Rh1 Sn1 Sr1 (#129), (100) slab, 11.2-Å-thick slab | r2SCAN+SOC | work function 3.1 eV
gallium-III (#139), (001) slab, 11.2-Å-thick slab | PBEsol+D3 (remark: doubtful) | work function 4.2 eV [measured: Ga (Cmce): work function = 4.1 eV]